With a learned potential, Reuss's bound at 300 K, on a structure that the potential relaxed and DFT didn't, we obtain for Sr3Mg3CuCd2 in P-62m a MLFF Reuss bound on the bulk modulus at T = 300 K of 28.9 GPa.

Calculations on monoclinic Ca₂MgNi₃N₃ in C2/c with a learned potential, Reuss's bound at 300 K, on a structure that the potential relaxed and DFT didn't yield a MLFF Reuss bound on the bulk modulus at T = 300 K of 98.9 GPa.

With PET-OMAD, Reuss's bound at 300 K (on a structure that the potential relaxed and DFT didn't), we obtain for orthorhombic AuGa in Pnma a MLFF Reuss bound on the bulk modulus at T = 300 K of 108 GPa.

Experiment gives YOs4P12 (Im-3) a bulk modulus of 189 GPa (filled skutterudite). Calculations on skutterudite YOs₄P₁₂ with a learned potential, Reuss's bound at 300 K, on a structure that the potential relaxed and DFT didn't yield a MLFF Reuss bound on the bulk modulus at T = 300 K of 187 GPa.

Calculations on cubic Ir₂ZnGe in Fm3̄m with a learned potential, Reuss's bound at 300 K, on a structure that the potential relaxed and DFT didn't yield a MLFF Reuss bound on the bulk modulus at T = 300 K of 231.4 GPa.

Experimentally, MgF2 (rutile, P42/mnm) has a bulk modulus of 100.93 GPa (polycrystal, 298 K, adiabatic, ultrasonic pulse). With PET-OMAD, Reuss's bound at 300 K (on a structure that the potential relaxed and DFT didn't), we obtain for trigonal magnesium fluoride in P3̄1m a MLFF Reuss bound on the bulk modulus at T = 300 K of 93 GPa.

Calculations on orthorhombic ReRhPt in Pnma with a learned potential, Reuss's bound at 300 K, on a structure that the potential relaxed and DFT didn't yield a MLFF Reuss bound on the bulk modulus at T = 300 K of 319.7 GPa.

Calculations on tetragonal TbPd₂SiP in I4mm with a learned potential, Reuss's bound at 300 K, on a structure that the potential relaxed and DFT didn't yield a MLFF Reuss bound on the bulk modulus at T = 300 K of 140.9 GPa.